Si(001)/Si₄O₅N₂ system, Si dangling bond (backed by three Si, a centre of the Pb family) near the interface, 0.9 Å into the Si from interface 1, total charge 0, reaction: Si• + HF → Si-F + H by HSE06 (remark: one path at one site in one model; a route with other bond changes is lower; the released atom ends up bonded, not free; an end point may not be fully relaxed; more than one step, with one saddle converged; not checked against measurements) => activation energy for the reverse reaction, Ea,r 1.30 eV
cyclo[CH₂CHCHCHCHCH]* decomposition to C₆H₆* and adsorbed atomic hydrogen on the (101̄1) surface of ruthenium by harmonic transition-state theory on RPBE//rev-vdW-DF2 (remark: the saddle is mainly another motion than the bond's breaking) => log10(kf/s⁻¹) at 200 °C 8.5, log10(kf/s⁻¹) at 300 °C 9.2, log10(kf/s⁻¹) at 400 °C 9.6, log10 of the reverse rate coefficient in s⁻¹ per surface site at 300 °C, for unit coverages of the reacting species 3.1
F⁻ attack on a GeCl₂(OH)-OGeH₃ cluster representing GeO₂ with Ge–O bond rupture in aqueous medium, 3 extra explicit H2O, [etchant] = 1 M, associative pathway by B3LYP-D4/C-PCM (remark: this method missed its lab check) => increase in Gibbs energy at 25 °C across the pair of points setting the barrier in ωB97M-V 40.4 kJ/mol
amorphous SiOCN with 11 at.% H (Si₄₀O₄₀N₁₈C₁₀H₁₄ model), reaction Si-C + HF → Si-F + H-C of one molecule with one Si-C bond, at one 1.98 Å bond picked for a low transition state, with the attacked Si bonded to 2 O, 1 N and 1 C, and the leaving C to 2 H and 2 Si at angles of 97°, 109° and 140° to the bond by PBE0-D3(BJ) on r2SCAN+rVV10 geometries (remark: the same calculation in r2SCAN+rVV10 missed its lab check on reaction energies; the glass is a bond-switching model) => energy change on reaction, starting from the free gas and the gas-free glass (negative when favoured) -3.49 eV